Calculated properties

According to r²SCAN+rVV10, the reaction Sr-O + H2 → Sr-H + H-O of one molecule with one Sr-O bond in a-SrTiO$_3$ (at a typical 2.36 Å Sr–O bond (attacked Sr with CN = 8 to O, leaving O bound to 1 Ti + 3 Sr, angles 102°, 110° and 118° to the bond), at the saddle point) (remark: a learned potential made the glass; other bonds change too; reducing the cations instead may be far more favourable; the attacked bond doesn't fully break) has an imaginary-mode wavenumber with the rest of the host held rigid of 188 cm^-1, a distance between the attacked Sr and the leaving O of 2.48 angstrom, a distance from the molecule-derived attacking H to the attacked Sr site of 2.57 angstrom, a distance of the transferred hydrogen from the incoming molecule's attacking hydrogen of 2.17 angstrom and a distance between the leaving O and the transferred H of 0.98 angstrom.
At the r²SCAN+rVV10 level, the reaction Zn-O + H2S → Zn-SH + H-O of one molecule with one Zn-O bond in a-InGaZnO$_4$ (at one 1.97 Å bond picked for a low transition state and for a low product, with the attacked Zn bonded to 4 O, and the leaving O to 2 Zn and 2 In at angles of 84°, 113° and 166° to the bond, at the transition state) (remark: a learned potential made the glass; other bonds change too; the attacked bond doesn't fully break) shows an imaginary-mode wavenumber with the rest of the host held rigid of 579 cm^-1, a distance between the attacked Zn and the leaving O of 2.03 angstrom, a d(Zn–S) between the attacked atom and the S from the molecule of 2.90 angstrom, a separation between the incoming molecule's S and the transferred H of 1.51 angstrom and a distance between the leaving O and the transferred H of 1.52 angstrom.
According to r²SCAN+rVV10, the reaction Ta-N + HBr → Ta-Br + H-N of one molecule with one Ta-N bond in a-Ta$_3$N$_5$ (transition state at a representative Ta–N bond (2.12 Å), attacked Ta environment 6 N, leaving N environment 4 Ta at 88°, 99° and 171° to the bond) (remark: a learned potential made the glass; other bonds change too; leaves out any barrier to the bond's final parting) has an imaginary-mode wavenumber with the rest of the host held rigid of 811 cm^-1, a distance between the attacked Ta and the leaving N of 2.26 angstrom, a d(Ta–Br) between the attacked atom and the Br from the molecule of 2.53 angstrom, a separation between the incoming molecule's Br and the transferred H of 1.52 angstrom and a distance between the leaving N and the transferred H of 1.70 angstrom.
At the r²SCAN+rVV10 level, the reaction C-C + HBr → C-Br + H-C of one molecule with one C-C bond in hydrogenated amorphous carbon (a-C:H) with 36% H (modelled as C96H54) (at one 1.58 Å bond picked as typical, with the attacked C bonded to 2 H and 2 C, and the leaving C to 1 H and 3 C at angles of 101°, 106° and 113° to the bond, at the transition state) (remark: the glass is a bond-switching model; the highest of 2 saddles) shows an imaginary-mode wavenumber with the rest of the host held rigid of 168 cm^-1, a r(C_attacked···C_leaving) of 2.33 angstrom, a d(C–Br) between the attacked atom and the Br from the molecule of 3.10 angstrom, a separation between the incoming molecule's Br and the transferred H of 1.57 angstrom and a distance between the leaving C and the transferred H of 2.51 angstrom.
At the r²SCAN+rVV10 level, the reaction Si-O + CH3OH → Si-OCH3 + H-O of one molecule with one Si-O bond in a-La$_2$Si$_2$O$_7$ (at the top of the reaction barrier for one typical 1.66 Å bond, first shell of attacked Si: 4 O, of departing O: 2 Si, starting angle at O 118°) (remark: a learned potential made the glass; other bonds change too) shows an imaginary-mode wavenumber with the rest of the host held rigid of 126 cm^-1, a distance between the attacked Si and the leaving O of 1.86 angstrom, a d(Si–O) between the attacked atom and the O from the molecule of 1.97 angstrom, a separation between the incoming molecule's O and the transferred H of 1.42 angstrom and a distance between the leaving O and the transferred H of 1.06 angstrom.
According to r²SCAN+rVV10, the reaction As-Se + HF → As-F + H-Se of one molecule with one As-Se bond in a-As$_2$Se$_3$ (activated complex for one scissile bond (2.49 Å, chosen for a low TS), attacked As center bound to 3 Se, leaving-group Se to 2 As at 90° to the scissile bond) (remark: a learned potential made the glass) has an imaginary-mode wavenumber with the rest of the host held rigid of 232 cm^-1, a distance between the attacked As and the leaving Se of 4.11 angstrom, a d(As–F) between the attacked atom and the F from the molecule of 2.08 angstrom, a separation between the incoming molecule's F and the transferred H of 1.35 angstrom and a distance between the leaving Se and the transferred H of 1.59 angstrom.
At the r²SCAN+rVV10 level, the reaction Hf-O + HBr → Hf-Br + H-O of one molecule with one Hf-O bond in a-HfSiO$_4$ (transition state, typical 2.11 Å bond, attacked Hf [6 O], leaving O [1 Si, 2 Hf, 92° and 135° to the bond]) (remark: a learned potential made the glass; the attacked bond doesn't fully break) shows an imaginary-mode wavenumber with the rest of the host held rigid of 92 cm^-1, a distance between the attacked Hf and the leaving O of 2.15 angstrom, a d(Hf–Br) between the attacked atom and the Br from the molecule of 3.29 angstrom, a separation between the incoming molecule's Br and the transferred H of 1.44 angstrom and a distance between the leaving O and the transferred H of 1.78 angstrom.